Compound  Space group  Case  Method  Remark  Result
α-quartz SiO2  P3221  Al on Si's site next to interstitial H, charge +1, spin 1/2, about C1 symmetry, nucleus: Al with 4 O at 1.66 to 1.83 Å, part of the defect, 1.76 Å from the atom with the most spin  HSE06  HSE06, which gave the structure, may spread the hole too far; the isotropic part lacks core polarization  isotropic component of the aluminum-27 hyperfine interaction -33.9 MHz; axial hyperfine coupling constant b of ²⁷Al with A∥ = a + 2b 1.03 MHz
amorphous InGaZnO4 of low density (5.53 g/cm³)  -  O atom (bonded to 1 In, 1 Ga and 1 Zn; 3.76 Å from the defect) at an O vacancy (charge +2; the missing O was bonded to 3 In and 1 Ga; nearest metals Ga at 2.1 Å, In at 2.4 Å, In at 2.4 Å, In at 2.6 Å and In at 3.1 Å)  HSE06 on r2SCAN geometries  such values missed their lab check; a learned potential made the glass  C_Q (e²qQ/h) of ¹⁷O 4.20 MHz
*CCHCHCHCH(C)O → *CCHCCHCH(C)O + *H over Ru(10-15)  -  -  optB88-vdW//rev-vdW-DF2  not checked against measurements  ΔE of reaction with adsorbates at infinite separation 0.46 eV
Si  -  Cl–S defect pair (Cl_{i}–S_{Si}), charge 0, spin 1/2, about Cs symmetry, nucleus: Si with 3 Si at 2.30 to 2.31 Å, with the most spin  HSE06  -  atomic spin population (Voronoi partitioning) 0.439 electrons; integrated s spin density inside the atomic PAW sphere 0.013 electrons; N_p↑ − N_p↓ in the atom's PAW sphere 0.162 electrons
monoclinic HfO2  -  W diffusing interstitially, path: the lowest for long-range travel along one line, charge +2  r2SCAN  a change of spin could lower the barrier; a doubtful electronic state; not checked against measurements  diffusion barrier 2.92 eV
clean Mo(110)  -  ordered monolayer of the carboxylic acid C9H18O2 (R-COOH → RCOO* + ½ H2, R = octyl), grafting density 3.58 molecules/nm², 1 per simulation cell  BEEF-vdW on rev-vdW-DF2 geometries  this kind of calculation missed its lab check; such changes were mostly too negative; a carboxylate has bent over, and binds through its carbon too  work-function modification Δϕ due to the coating -0.77 eV